HISS predicts that a-In-Sn-O (In:Sn = 5:1) containing an H_i defect (155-atom sample no. 2, Fermi level at the conduction band minimum, against ½H2) (remark: a learned potential made the glass; not checked against measurements; includes a lasting rearrangement of the glass) has a minimum E_form over sites (q = -1, hydroxyl next to 2 trapped electrons) of -0.26 eV.
DD-PBE0 gives a-Sn-Zn-O (Sn:Zn = 1:1) containing an H_i defect (155-atom sample no. 1, Fermi level at the conduction band minimum, against ½H2) (remark: a learned potential made the glass; not checked against measurements) a formation energy E^f[X^q] of the lowest-energy site, q = +1 of -1.02 eV and a formation energy of the charge -1 defect at its most stable site, with only hydrides counted in the -1 state of 0.51 eV.
HSE06 hybrid DFT predicts that an O vacancy in amorphous In-Ga-Zn oxide (In:Ga:Zn = 10:1:1) (177-atom sample no. 1, Fermi level at the conduction band minimum, against ½O2) (remark: a learned potential made the glass; not checked against measurements) has a formation energy E^f[X^q] of the lowest-energy site, q = +2 of 1.06 eV.
r2SCAN meta-GGA predicts that a-Sn-Zn-O (Sn:Zn = 1:2) containing an H_i defect (154-atom sample no. 5, Fermi level at the conduction band minimum, against ½H2) (remark: a learned potential made the glass; not checked against measurements) has a formation energy E^f[X^q] of the lowest-energy site, q = +1 of -1.21 eV and a formation energy of the charge -1 defect at its most stable site, with only hydrides counted in the -1 state of 0.55 eV.